Calculated properties

a mean-field microkinetic model on r²SCAN+rVV10//rev-vdW-DF2 (worse than guessing on published processes) gives three-step thermal ALD of CoAl from successive exposures of Al/Co-terminated CoAl(110) to [Co(iPr-dad)2], Al(CH3)3 and H2 (doses: 10 Pa for 2 s then 100 Pa for 10 s then 100 Pa for 10 s, with 5 s purges, iPr-dad: 1,4-diisopropyl-1,4-diazabutadiene) (remark: this model missed its lab check; the model has no sink for the precursor's carbon, so any that stays limits growth; the slab's lower magnetic state isn't used; no growth of CoAl, with solid Al4C3 favoured; that may be false, as this functional puts deposition too far uphill; not yet steady) a net growth per cycle (GPC) of Al at 200 °C of 0.10 atoms/nm² and a net growth per cycle (GPC) of Co at 200 °C of 0.00 atoms/nm².
a mean-field microkinetic model on rev-vdW-DF2 (worse than guessing on published processes) predicts that thermal ABC-type ALD of IrAl (A = Ir(CH2CHCH2)(CO)3, B = Al(CH3)3, C = H2) on Al/Ir-terminated IrAl(110) (doses: 10 Pa for 2 s then 100 Pa for 10 s then 100 Pa for 10 s, with 5 s purges) (remark: this model missed its lab check; growth from the precursor alone may be false; the model has no sink for the precursor's carbon, so any that stays limits growth; self-limited growth, with solid C favoured) has a net growth per cycle (GPC) of Al at 300 °C of 6.3 atoms/nm² and a net growth per cycle (GPC) of Ir at 300 °C of 6.1 atoms/nm².
a mean-field microkinetic model on RPBE//rev-vdW-DF2 (worse than guessing on published processes) gives RuAl thermal ALD with alternating RuH2(PF3)4 and AlH(CH3)2 pulses, RuH2(PF3)4 first, on Al-terminated RuAl(100) (doses: 10 Pa for 2 s then 100 Pa for 10 s, with 5 s purges) (remark: this model missed its lab check; growth from the precursor alone may be false; no growth of RuAl; that may be false, as this functional puts deposition too far uphill) a net growth per cycle (GPC) of Al at 100 °C of 0.00 atoms/nm² and a net growth per cycle (GPC) of Ru at 100 °C of 0.00 atoms/nm².
a mean-field microkinetic model on r²SCAN+rVV10//rev-vdW-DF2 (worse than guessing on published processes) gives thermal ALD of Al3Ti on Al-terminated Al3Ti(110) using Ti(CH3)Cl3 followed by AlH3(N(CH3)3) (doses: 10 Pa for 2 s then 100 Pa for 10 s, with 5 s purges) (remark: this model missed its lab check; the model has no sink for the precursor's carbon, so any that stays limits growth; some by-products' volatility is assumed; saturation is unsure, as dense layers rebuild the surface; the cycles deposit an excess of the co-reactant's metal, with solid Al4C3 favoured; the co-reactant alone keeps depositing its own metal) a net growth per cycle (GPC) of Al at 100 °C of 2800 atoms/nm² and a net growth per cycle (GPC) of Ti at 100 °C of 0.085 atoms/nm².
a mean-field microkinetic model on optB88-vdW//rev-vdW-DF2 (worse than guessing on published processes) gives thermal ALD of CuAl2 on Al-terminated θ-CuAl2(001) from [CuCl]3, then Al(C2H5)3 (doses: 10 Pa for 2 s then 100 Pa for 10 s, with 5 s purges) (remark: this model missed its lab check; growth from the precursor alone may be false; saturation is unsure, as dense layers rebuild the surface; self-limited growth, off the film's composition) a net growth per cycle (GPC) of Al at 100 °C of 0.00 atoms/nm² and a net growth per cycle (GPC) of Cu at 100 °C of 2.3 atoms/nm².
a mean-field microkinetic model on r²SCAN+rVV10//rev-vdW-DF2 (worse than guessing on published processes) gives Al3Ta thermal ALD with alternating TaBr5 and Al(C2H5)3 pulses, TaBr5 first, on Al-terminated Al3Ta(110) (doses: 10 Pa for 2 s then 100 Pa for 10 s, with 5 s purges) (remark: this model missed its lab check; saturation is unsure, as dense layers rebuild the surface; no growth of Al3Ta, with solid TaC favoured; that may be false, as this functional puts deposition too far uphill; not yet steady) a net growth per cycle (GPC) of Al at 100 °C of -0.046 atoms/nm² and a net growth per cycle (GPC) of Ta at 100 °C of 0.026 atoms/nm².
a mean-field microkinetic model on RPBE//rev-vdW-DF2 (worse than guessing on published processes) predicts that thermal ALD of RhAl on Al/Rh-terminated RhAl(110) from [RhCl(PF3)2]2, then Al(CH3CH(CH2)CH3)3 (doses: 10 Pa for 2 s then 100 Pa for 10 s, with 5 s purges) (remark: this model missed its lab check; growth from the precursor alone may be false; saturation is unsure, as dense layers rebuild the surface; unlimited, CVD-like growth from an endless supply of gas, off the film's composition) has a net growth per cycle (GPC) of Al at 400 °C of 0.00 atoms/nm² and a net growth per cycle (GPC) of Rh at 400 °C of 0.23 atoms/nm².
a mean-field microkinetic model on RPBE//rev-vdW-DF2 (worse than guessing on published processes) predicts that thermal ABC-type ALD of NiAl (A = NiCl2, B = AlI3, C = H2) on Al/Ni-terminated NiAl(110) (doses: 10 Pa for 2 s then 100 Pa for 10 s then 100 Pa for 10 s, with 5 s purges) (remark: this model missed its lab check; growth from the precursor alone may be false; no growth of NiAl; that may be false, as this functional puts deposition too far uphill; not yet steady) has a net growth per cycle (GPC) of Al at 100 °C of 0.00 atoms/nm² and a net growth per cycle (GPC) of Ni at 100 °C of 0.13 atoms/nm².
a mean-field microkinetic model on r²SCAN+rVV10//rev-vdW-DF2 (worse than guessing on published processes) predicts that thermal atomic layer deposition of TiAl on the Al-terminated (110) surface of γ-TiAl with a TiCl4/AlCl3/H2 pulse sequence (doses: 10 Pa for 2 s then 100 Pa for 10 s then 100 Pa for 10 s, with 5 s purges) (remark: this model missed its lab check; saturation is unsure, as dense layers rebuild the surface; the slab's lower magnetic state isn't used; no growth of TiAl, with solid Ti7Cl16 favoured; that may be false, as this functional puts deposition too far uphill) has a net growth per cycle (GPC) of Al at 100 °C of 0.00 atoms/nm² and a net growth per cycle (GPC) of Ti at 100 °C of 0.00 atoms/nm².
a mean-field microkinetic model on rev-vdW-DF2 (worse than guessing on published processes) gives Al3Sc film growth from ScCl3–AlH3(N(CH3)3) thermal ALD cycles on Al3Sc(111) terminated by both aluminum and scandium (doses: 10 Pa for 2 s then 100 Pa for 10 s, with 5 s purges) (remark: this model missed its lab check; some by-products' volatility is assumed; saturation is unsure, as dense layers rebuild the surface; the cycles deposit an excess of the co-reactant's metal; growth may be false, as a reactant would probably just condense) a net growth per cycle (GPC) of Al at 300 °C of 1.2e+07 atoms/nm² and a net growth per cycle (GPC) of Sc at 300 °C of 0.030 atoms/nm².